Simulation summary

Nb6Pt3CuNi2 (#12) by r²SCAN+rVV10 → V/N 15.1 Å³/atom
ordered CdSe0.4Te0.6 (#160) by r2SCAN → V/N 32.6 Å³/atom
FeCu4S4 (#121), at a pressure of 1.5 GPa by HSE06 → V/N 16.9 Å³/atom
Sc3AlO (#194) by LDA → V/N 16.1 Å³/atom